Computed values

## (110)//(001) interphase boundary between BCC Mo and B20-structured RhSi, bottom-to-top order, 6:2 surface-cell match, maximum strain 2.5%, 13° twist between close-packed rows of successive crystals
RPBE results
remark: the same calculation in r2SCAN missed its lab check; an idealized interface
work of adhesion of RhSi on Mo: 2.95 J/m2

## CsCl-type NiAl with a Σ33 (441)[1-10] symmetric tilt grain boundary
r²SCAN results
radius of the largest sphere that contains no nucleus: 1.98 Å

## amorphous indium-gallium oxide (1:1 In:Ga), O atom (bonded to 2 In and 2 Ga; 3.82 Å from the defect) at an O vacancy (charge +2; the missing O was bonded to 3 In and 1 Ga; nearest metals Ga at 2.0 Å, In at 2.3 Å, In at 2.5 Å, In at 2.7 Å and In at 3.3 Å)
HSE06 on r2SCAN geometries results
remark: such values missed their lab check; a learned potential made the glass
C_Q (e²qQ/h) of ¹⁷O: 1.66 MHz

## substitutional Cl at the O site in a-InGaZnO with In:Ga:Zn = 1:1:2, at an O site originally bonded to In at 2.04 Å, Zn at 2.07 Å, Zn at 2.10 Å, In at 2.17 Å, Fermi level at the conduction band minimum, against ½Cl2 and ½O2
HISS results
remark: a learned potential made the glass; not checked against measurements; one site in one model; includes a lasting rearrangement of the glass
formation energy of the defect in the +1 charge state: 1.20 eV
formation energy of the defect in the -1 charge state: 1.40 eV

## monoclinic (P21/c) ZrO<sub>2</sub> where Y and Si occupy 6.25% and 3.12% of the cation sites and compensating vacancies occupy 1.56% of the O sites, cell and ions relaxed to zero stress, single Zr<sub>29</sub>Y<sub>2</sub>SiO<sub>63</sub> SQS cell
HSE06 results
average clamped static dielectric constant: 18.9
lowest principal low-frequency permittivity at constant strain, electronic plus ionic: 16.5
median principal value of the static relative permittivity tensor, constant strain: 18.9
largest principal static dielectric constant at fixed strain: 21.4

## InGaZnO<sub>4</sub> quenched into the amorphous state at 270 K ps⁻¹, Ga atom (bonded to 4 O; 3.81 Å from the defect) at an O vacancy holding one H (charge +1; as H on metal; the missing O was bonded to 2 In and 2 Ga; nearest metals Ga at 1.8 Å, In at 2.1 Å, Ga at 2.3 Å, In at 2.5 Å and In at 3.6 Å)
LAK on r2SCAN geometries results
remark: such values missed their lab check; a learned potential made the glass
⁷¹Ga NMR quadrupolar coupling parameter C_Q: 19.1 MHz

## clean Si(001)-2×1, band of the bend of SiH bonded to C and two Cl (2 modes per cell) at the reacting site after the step SiH2Cl2(g) → SiHCl2* + H* (at the two atoms of one dimer (bare Si and bare C)), 2.4 nm² cell
r2SCAN+rVV10 results
remark: not checked against measurements; this method's intensities are noisy on Si and Ge, and weak ones by twofold or more; the product may have lower forms
IR intensity per cell with the field normal to the surface: 16 km/mol

## polar orthorhombic (Pca21) HfO<sub>2</sub> with La on 12.5% of the cation sites and compensating vacancies on 3.12% of the O sites, (111) film, biaxial strain ε = 0%, one quasi-random cation arrangement in a Hf<sub>28</sub>La<sub>4</sub>O<sub>62</sub> cell
PBEsol results
remark: not checked against measurements
calculated electronic band gap (counting any defect levels): 3.97 eV